DFT results

## PbxSc1−xS (x = 0.733) (space group Fm-3m, cubic), substitutionally disordered alloy
r2SCAN+rVV10 results
remark: The cell didn't keep the structure that is given, since its atoms moved up to 1.2 Å from their sites and it was strained by 10%, so its values are those of a distorted form
average volume per atom: 25.1 A^3/atom